r2SCAN, with a whole hole gives tricobalt tetraselenide (space group C2/m) (element: Se, hole: whole) a cross-section at the first peak of the Se K edge with a whole hole of 0.0151 Mb.